Simulation summary

Q: What does r²SCAN give for Mg3Pb3Zn2S8 (C2/m)?
A: The average Pb-site bond length (6 nearest neighbors) is 2.941 Å.

Task: estimate the r²SCAN result for SnPb3Se2Te2 (C2/m).
Answer: average Pb-site bond length (6 nearest neighbors) 3.183 Å

Task: estimate the DFT-LDA result for monoclinic Cs2Pb2Cl3Br3 (Cm, No. 8).
Answer: average Pb-site bond length (6 nearest neighbors) 2.843 Å

Task: estimate the r²SCAN result for monoclinic Pb2SeTe (Cm, No. 8).
Answer: average Pb-site bond length (6 nearest neighbors) 3.191 Å

Q: What does GGA-PBEsol give for monoclinic Pb2HfGeSi2N8 (Cm, No. 8)?
A: The average Pb-site bond length (6 nearest neighbors) is 2.262 Å.

Q: What does r²SCAN give for Sn2PbSiO8 (P2)?
A: The average Pb-site bond length (6 nearest neighbors) is 2.129 Å.

Q: What does GGA-PBEsol give for monoclinic Pb7S2Se5 (C2/m, No. 12)?
A: The average Pb-site bond length (6 nearest neighbors) is 3.019 Å.

Q: What does DFT-LDA give for monoclinic PbLa2HfO6 (P21/c, No. 14)?
A: The average Pb-site bond length (6 nearest neighbors) is 2.495 Å.